Simulation summary

SrLa3Co8P8 in P4/mmm, tetragonal was studied in DFT (r2SCAN), where its band centre from the Fermi level (filled shells, P 3p) equals -4.43 eV.

La2MnVS6 in P21/c, monoclinic was studied in DFT (r2SCAN), where its band centre from the Fermi level (filled shells, V 3d) equals -2.22 eV, its electrons per atom (filled shells, S 3p) equals 4.7 and its band centre from the Fermi level (filled shells, S 3p) equals -2.87 eV.

AgMnTaS4 in Imma, orthorhombic was studied in DFT (r2SCAN), where its band centre from the Fermi level (filled shells, S 3p) equals -3.75 eV.

RhGeS3 in P21/m, monoclinic was studied in r2SCAN+rVV10, where its band centre from the Fermi level (filled shells, S 3p) equals -3.87 eV.

PuNiAs in P63/mmc, hexagonal was studied in DFT (r2SCAN), where its band centre from the Fermi level (filled shells, As 4s) equals -11.60 eV, its electrons per atom (filled shells, As 4p) equals 3.6 and its band centre from the Fermi level (filled shells, As 4p) equals -3.72 eV.

In6SnBi4 in P-6m2 was studied in r2SCAN+rVV10, where its band centre from the Fermi level (filled shells, Sn 5p) equals -3.09 eV, its electrons per atom (filled shells, Bi 6s) equals 1.8, its band centre from the Fermi level (filled shells, Bi 6s) equals -10.75 eV, its electrons per atom (filled shells, Bi 6p) equals 3.0 and its band centre from the Fermi level (filled shells, Bi 6p) equals -2.82 eV.

Zr2Ti2GaC3 in P63/mmc, hexagonal was studied in DFT (r2SCAN), where its band centre from the Fermi level (filled shells, Ga 4p) equals -2.11 eV, its electrons per atom (filled shells, C 2p) equals 3.3 and its band centre from the Fermi level (filled shells, C 2p) equals -3.00 eV.

Within r2SCAN+rVV10, Rb3Pu3SnSe8 in R-3m, rhombohedral is found to have a band centre from the Fermi level (filled shells, Sn 5s) of -7.13 eV, an electrons per atom (filled shells, Sn 5p) of 1.9, an electrons per atom (filled shells, Se 4p) of 4.6 and a band centre from the Fermi level (filled shells, Se 4p) of -2.48 eV.

Within r2SCAN+rVV10, InBi (indium monobismuthide) in Immm, orthorhombic is found to have a band centre from the Fermi level (filled shells, Bi 6p) of -2.76 eV.

Within r2SCAN+rVV10, LaSb (lanthanum monoantimonide) in P4/mmm, tetragonal is found to have a band centre from the Fermi level (filled shells, Sb 5p) of -2.51 eV.

LaCuAs2 in I4/mmm, tetragonal was studied in DFT (r2SCAN), where its band centre from the Fermi level (filled shells, As 4s) equals -10.70 eV, its electrons per atom (filled shells, As 4p) equals 3.7 and its band centre from the Fermi level (filled shells, As 4p) equals -2.84 eV.

K2Ce2InS6 in C2/m was studied in r2SCAN+rVV10, where its band centre from the Fermi level (filled shells, In 5s) equals -6.47 eV, its electrons per atom (filled shells, In 5p) equals 1.5, its electrons per atom (filled shells, S 3p) equals 4.7 and its band centre from the Fermi level (filled shells, S 3p) equals -2.39 eV.

Rb2MnU2Se6 in C2/m, monoclinic was studied in r2SCAN+rVV10, where its band centre from the Fermi level (filled shells, U 5f) equals -1.06 eV, its electrons per atom (filled shells, Se 4p) equals 4.7 and its band centre from the Fermi level (filled shells, Se 4p) equals -2.87 eV.

Within r2SCAN+rVV10, Cs3Ge2S4 in C2/c, monoclinic is found to have a band centre from the Fermi level (filled shells, S 3p) of -2.68 eV.

Cu3AmS3 in P-31m, trigonal was studied in DFT (r2SCAN), where its band centre from the Fermi level (filled shells, S 3p) equals -4.21 eV.

Ag4GaTe5 in I4/m was studied in r2SCAN+rVV10, where its band centre from the Fermi level (filled shells, Te 5s) equals -11.37 eV, its electrons per atom (filled shells, Te 5p) equals 4.4 and its band centre from the Fermi level (filled shells, Te 5p) equals -2.91 eV.